Simulation summary

Ta(NH2)(HI)I adsorbed on the N-terminated (10-11) surface of ε-TaN | rev-vdW-DF2 (remark: some starts fell apart, so it may be short-lived) | minimum adsorbate–surface Ta–N distance: 2.01 angstrom | d_min(Ta_ads-Ta_surf): 2.74 angstrom | minimum adsorbate–surface I–Ta distance: 3.01 angstrom | minimum adsorbate–surface N–Ta distance: 2.21 angstrom | internal Ta-I bond length of the adsorbate: 2.92 angstrom | internal I-H bond length of the adsorbate: 1.69 angstrom